First-principles data

cyclo[CCHCHCHCHCH] adsorbed on Mo(321) precovered with 7.2 C per nm² (simulation cell of 1.11 nm² in the surface plane) was studied in r²SCAN+rVV10//rev-vdW-DF2 (remark: the same calculation in rev-vdW-DF2 missed its lab check on clean surfaces; the surface itself rearranges; the layer rearranges into a higher form than its reference, and a lower one may exist), where its E<sub>form</sub> using CH<sub>4</sub> gas and H<sub>2</sub> gas as references equals 5.72 eV and its E<sub>ads</sub> − E<sub>ads</sub>(clean surface), positive if weaker equals 0.60 eV.
Ru(10-11)-adsorbed Ru(CH<sub>3</sub>C(CH)C(CH<sub>2</sub>)CH<sub>3</sub>)(CO)<sub>3</sub> was studied in r²SCAN+rVV10//rev-vdW-DF2 (remark: the same calculation in rev-vdW-DF2 missed its lab check; some starts fell apart, so it may be short-lived), where its reaction energy to form it from solid ruthenium and gaseous CH<sub>4</sub>, H<sub>2</sub>O and H<sub>2</sub> equals 7.77 eV.
low-density a-InGaZnO<sub>4</sub> (5.53 g/cm³) with interstitial O (peroxide dumbbell when relaxed at charge 0, O–Zn 1.96 Å and O–In 2.13 Å at one end, O–In 2.18/2.24/2.33 Å at the other, ε<sub>F</sub> at CBM, vs. ½O<sub>2</sub>) was studied in HISS (remark: a learned potential made the glass; not checked against measurements, and a related check on crystals missed; a single hole may be bound too weakly; one site in one model; includes a lasting rearrangement of the glass), where its formation energy in charge state -1 equals 0.42 eV.
Within HSE06, oxygen vacancy near the a-Al<sub>2</sub>O<sub>3</sub>/a-In<sub>3</sub>GaZn<sub>2</sub>O<sub>8</sub> interface (z = 0.1 Å into a-In<sub>3</sub>GaZn<sub>2</sub>O<sub>8</sub> (z = 0 at interface 1), bonding neighbors: 1 Al, 1 Ga, 1 In, E<sub>F</sub> = 0 at the a-In<sub>3</sub>GaZn<sub>2</sub>O<sub>8</sub> VBM, O<sub>2</sub> molecules as chemical potential reference) (remark: one site in one model; not checked against measurements) is found to have a defect formation energy in charge state +1 of 1.60 eV and a defect formation energy in charge state 0 of 4.05 eV.
the CHOH adsorbate on (021)-oriented C49 TiSi<sub>2</sub> terminated by its Si plane (lattice constants a < c < b) was studied in r²SCAN+rVV10//rev-vdW-DF2 (remark: the same calculation in rev-vdW-DF2 missed its lab check), where its formation energy relative to CH<sub>4</sub>(g), H<sub>2</sub>O(g) and H<sub>2</sub>(g) equals 1.64 eV.
interstitial H near the SiO<sub>2</sub>/Si(111) interface (2.0 Å into the amorphous SiO2 from interface 2, bonded to 1 O at charge +1, bonded to 1 H at charge -1, Fermi level at the VBM of Si, against H2 molecules) was studied in HISS (remark: one site in one model; not checked against measurements), where its defect formation energy in charge state +1 equals 0.30 eV.
N(CH<sub>3</sub>)<sub>2</sub>* on Co/Si-terminated CoSi(100) was studied in optB88-vdW//rev-vdW-DF2 (remark: the same calculation in rev-vdW-DF2 missed its lab check), where its formation energy relative to CH<sub>4</sub>(g), NH<sub>3</sub>(g) and H<sub>2</sub>(g) equals 0.69 eV.
CHCO adsorbed on Rh(111) was studied in RPBE//rev-vdW-DF2 (remark: the same calculation in rev-vdW-DF2 missed its lab check), where its formation energy relative to CH<sub>4</sub>(g), H<sub>2</sub>O(g) and H<sub>2</sub>(g) equals 3.26 eV.
Within optB88-vdW//rev-vdW-DF2, SiClCH3 on Si-terminated Mo5Si3(110) (remark: the same calculation in rev-vdW-DF2 missed its lab check) is found to have a formation energy ΔE<sub>f</sub> with respect to gaseous CH<sub>4</sub>, SiH<sub>4</sub>, HCl and H<sub>2</sub> of -1.70 eV.
Within r2SCAN, interstitial F in amorphous In-Ga-Zn oxide (In:Ga:Zn = 2:1:2) (at a site where it rests at charge -1 as a fluoride ion, with F bonded to Ga at 1.95 Å, Zn at 1.95 Å, Zn at 2.25 Å, Fermi level at the conduction band minimum, against ½F2) (remark: a learned potential made the glass; not checked against measurements; one site in one model; includes a lasting rearrangement of the glass) is found to have a formation energy in charge state -1 of -2.77 eV.
Within DD-PBE0, interstitial F in amorphous Ga-Zn oxide (Ga:Zn = 2:1) (at a site where it rests at charge -1 as a fluoride ion, with F bonded to Ga at 1.92 Å, Zn at 2.10 Å, Fermi level at the conduction band minimum, against ½F2) (remark: a learned potential made the glass; not checked against measurements; one site in one model) is found to have a formation energy in charge state -1 of -4.27 eV.
Within r²SCAN+rVV10//rev-vdW-DF2, AlCp adsorbed on Al/Rh-terminated RhAl(110) (remark: the same calculation in rev-vdW-DF2 missed its lab check) is found to have a formation energy (against AlCp(g)) of -3.60 eV and a formation energy relative to Al(s), CH<sub>4</sub>(g) and H<sub>2</sub>(g) of 4.15 eV.
RuCl adsorbed on I-precovered (5.6 nm⁻²) Al-terminated RuAl(100) (simulation cell of 1.07 nm² in the surface plane) was studied in rev-vdW-DF2 (remark: this method missed its lab check on clean surfaces), where its formation energy relative to Ru(s), HCl(g) and H<sub>2</sub>(g) equals 0.28 eV and its E<sub>ads</sub> − E<sub>ads</sub>(clean surface), positive if weaker equals 0.74 eV.
Within RPBE//rev-vdW-DF2, SiH<sub>3</sub>SiH* on Ni/Si-terminated NiSi(111) (remark: the same calculation in rev-vdW-DF2 missed its lab check; some starts fell apart, so it may be short-lived) is found to have an E<sub>form</sub> using SiH<sub>4</sub> gas and H<sub>2</sub> gas as references of -0.31 eV.
CCCCC/Al<sub>3</sub>Ta(110) (Al-terminated) was studied in optB88-vdW//rev-vdW-DF2 (remark: the same calculation in rev-vdW-DF2 missed its lab check), where its E<sub>form</sub> using CH<sub>4</sub> gas and H<sub>2</sub> gas as references equals 9.22 eV.
PF<sub>2</sub>(ads) on hex. MoSi<sub>2</sub>(10-11) (Si-term.) was studied in optB88-vdW//rev-vdW-DF2 (remark: the same calculation in rev-vdW-DF2 missed its lab check; the surface itself rearranges), where its formation energy relative to HF(g), PH<sub>3</sub>(g) and H<sub>2</sub>(g) equals -2.12 eV.